Sb-121 Moessbauer spectrometry of Hf3Zr3AlSb2 (space group P-62m) was studied in r2SCAN, where its Sb isomer shift relative to InSb equals 2.34 mm/s, its Mössbauer quadrupole coupling of antimony equals -1.95 mm/s, its Vzz(Sb) equals 4.45 ×10²¹ V/m² and its quadrupole asymmetry parameter for antimony equals 0.00.

The 121Sb Mössbauer spectrum of Cu2Au2Sb (space group P4/mbm) was studied in r2SCAN, where its Sb isomer shift relative to InSb equals -2.97 mm/s, its Mössbauer quadrupole coupling of antimony equals -4.85 mm/s, its Vzz(Sb) equals 11.1 ×10²¹ V/m² and its quadrupole asymmetry parameter for antimony equals 0.00.

Sb-121 Moessbauer spectrometry of Rb2SbB3O8 (space group P2_1/c) was studied in r2SCAN, where its Sb isomer shift relative to InSb equals 8.69 mm/s, its Mössbauer quadrupole coupling of antimony equals 6.18 mm/s, its Vzz(Sb) equals -14.1 ×10²¹ V/m² and its quadrupole asymmetry parameter for antimony equals 0.25.

Within r2SCAN, Sb-121 Moessbauer spectrometry of Cs3CmSb2O6 (space group P-3m1) is found to have a Sb isomer shift relative to InSb of 0.46 mm/s, a Mössbauer quadrupole coupling of antimony of 12.67 mm/s, a Vzz(Sb) of -28.9 ×10²¹ V/m² and a quadrupole asymmetry parameter for antimony of 0.00.

Within r2SCAN, Sb-121 Moessbauer spectrometry of CoZrSbO6 (space group P4_2nm) is found to have a Sb isomer shift relative to InSb of 8.08 mm/s, a Mössbauer quadrupole coupling of antimony of -1.90 mm/s, a Vzz(Sb) of 4.33 ×10²¹ V/m² and a quadrupole asymmetry parameter for antimony of 0.34.

Within r2SCAN, Sb-121 Moessbauer spectrometry of MnOsSb2O6 (space group P2_1/c) is found to have a Sb isomer shift relative to InSb of -7.01 mm/s, a Mössbauer quadrupole coupling of antimony of 10.67 mm/s, a Vzz(Sb) of -24.3 ×10²¹ V/m² and a quadrupole asymmetry parameter for antimony of 0.50.

Within r2SCAN, Sb-121 Moessbauer spectrometry of KBe4SbO7 (space group P6_3mc) is found to have a Sb isomer shift relative to InSb of 8.59 mm/s, a Mössbauer quadrupole coupling of antimony of 0.12 mm/s, a Vzz(Sb) of -0.28 ×10²¹ V/m² and a quadrupole asymmetry parameter for antimony of 0.00.

Within r2SCAN, Sb-121 Moessbauer spectrometry of PtRhSbO6 (space group P-31c) is found to have a Sb isomer shift relative to InSb of 6.70 mm/s, a Mössbauer quadrupole coupling of antimony of -2.54 mm/s, a Vzz(Sb) of 5.79 ×10²¹ V/m² and a quadrupole asymmetry parameter for antimony of 0.00.

Sb-121 Moessbauer spectrometry of CsNa2SbO4 (space group I-42m) was studied in r2SCAN, where its Sb isomer shift relative to InSb equals 6.13 mm/s, its Mössbauer quadrupole coupling of antimony equals 0.86 mm/s, its Vzz(Sb) equals -1.96 ×10²¹ V/m² and its quadrupole asymmetry parameter for antimony equals 0.00.

Within r2SCAN+rVV10, Sb-121 Moessbauer spectrometry of AgSbH2F8 (space group P-1) is found to have a Sb isomer shift relative to InSb of 9.90 mm/s, a Mössbauer quadrupole coupling of antimony of 3.46 mm/s, a Vzz(Sb) of -7.89 ×10²¹ V/m² and a quadrupole asymmetry parameter for antimony of 0.96.

Within r2SCAN+rVV10, Sb-121 Moessbauer spectrometry of CsLi2AcSb2 (space group P-3m1) is found to have a Sb isomer shift relative to InSb of 1.46 mm/s, a Mössbauer quadrupole coupling of antimony of -0.85 mm/s, a Vzz(Sb) of 1.94 ×10²¹ V/m² and a quadrupole asymmetry parameter for antimony of 0.00.

Sb-121 Moessbauer spectrometry of NH4SbF6 (space group C2/c) was studied in r2SCAN+rVV10, where its Sb isomer shift relative to InSb equals 9.93 mm/s, its Mössbauer quadrupole coupling of antimony equals 1.09 mm/s, its Vzz(Sb) equals -2.49 ×10²¹ V/m² and its quadrupole asymmetry parameter for antimony equals 0.70.

Sb-121 Moessbauer spectrometry of Hf10NiSnSb4 (space group I422) was studied in r2SCAN, where its Sb isomer shift relative to InSb equals 2.47 mm/s, its Mössbauer quadrupole coupling of antimony equals -6.04 mm/s, its Vzz(Sb) equals 13.8 ×10²¹ V/m² and its quadrupole asymmetry parameter for antimony equals 0.71.

Sb-121 Moessbauer spectrometry of MgNi4Sb (space group F-43m) was studied in r2SCAN, where its Sb isomer shift relative to InSb equals 0.65 mm/s and its Mössbauer quadrupole coupling of antimony equals 0.00 mm/s.

Sb-121 Moessbauer spectrometry of In2BiSb (space group P-4m2) was studied in r2SCAN+rVV10, where its Sb isomer shift relative to InSb equals 0.22 mm/s, its Mössbauer quadrupole coupling of antimony equals 0.29 mm/s, its Vzz(Sb) equals -0.66 ×10²¹ V/m² and its quadrupole asymmetry parameter for antimony equals 0.00.

The 121Sb Mössbauer spectrum of InSbSeS2 (space group P21/m) was studied in r2SCAN+rVV10, where its Sb isomer shift relative to InSb equals -6.45 mm/s, its Mössbauer quadrupole coupling of antimony equals -8.77 mm/s, its Vzz(Sb) equals 20.0 ×10²¹ V/m² and its quadrupole asymmetry parameter for antimony equals 0.92.

Sb-121 Moessbauer spectrometry of PdSb (space group P2_1/m) was studied in r2SCAN, where its Sb isomer shift relative to InSb equals -1.49 mm/s, its Mössbauer quadrupole coupling of antimony equals 2.91 mm/s, its Vzz(Sb) equals -6.65 ×10²¹ V/m² and its quadrupole asymmetry parameter for antimony equals 0.13.

Sb-121 Moessbauer spectrometry of Fr2PtSb2 (space group Cmcm) was studied in r2SCAN+rVV10, where its Sb isomer shift relative to InSb equals 0.00 mm/s, its Mössbauer quadrupole coupling of antimony equals -9.84 mm/s, its Vzz(Sb) equals 22.4 ×10²¹ V/m² and its quadrupole asymmetry parameter for antimony equals 0.26.

Sb-121 Moessbauer spectrometry of Y2GaSbO7 (space group Imma) was studied in r2SCAN, where its Sb isomer shift relative to InSb equals 8.02 mm/s, its Mössbauer quadrupole coupling of antimony equals -6.02 mm/s, its Vzz(Sb) equals 13.7 ×10²¹ V/m² and its quadrupole asymmetry parameter for antimony equals 0.31.

Within r2SCAN, the 121Sb Mössbauer spectrum of Zr3Ni4Bi2Sb2 (space group I-42m) is found to have a Sb isomer shift relative to InSb of 2.09 mm/s, a Mössbauer quadrupole coupling of antimony of -3.08 mm/s, a Vzz(Sb) of 7.03 ×10²¹ V/m² and a quadrupole asymmetry parameter for antimony of 0.45.

Sb-121 Moessbauer spectrometry of SbO2(OH) (space group Fdd2) was studied in r2SCAN, where its Sb isomer shift relative to InSb equals 8.67 mm/s, its Mössbauer quadrupole coupling of antimony equals -9.55 mm/s, its Vzz(Sb) equals 21.8 ×10²¹ V/m² and its quadrupole asymmetry parameter for antimony equals 0.17.

The 121Sb Mössbauer spectrum of Ni9Zn2Sb (space group P4/mmm) was studied in r2SCAN, where its Sb isomer shift relative to InSb equals 2.83 mm/s, its Mössbauer quadrupole coupling of antimony equals -1.78 mm/s, its Vzz(Sb) equals 4.06 ×10²¹ V/m² and its quadrupole asymmetry parameter for antimony equals 0.00.

Sb-121 Moessbauer spectrometry of K2AgSb (space group Cmcm) was studied in r2SCAN+rVV10, where its Sb isomer shift relative to InSb equals 1.12 mm/s, its Mössbauer quadrupole coupling of antimony equals 4.07 mm/s, its Vzz(Sb) equals -9.28 ×10²¹ V/m² and its quadrupole asymmetry parameter for antimony equals 0.77.

Sb-121 Moessbauer spectrometry of Ag2SbTe3 (space group Immm) was studied in r2SCAN+rVV10, where its Sb isomer shift relative to InSb equals -4.26 mm/s, its Mössbauer quadrupole coupling of antimony equals 2.44 mm/s, its Vzz(Sb) equals -5.57 ×10²¹ V/m² and its quadrupole asymmetry parameter for antimony equals 0.11.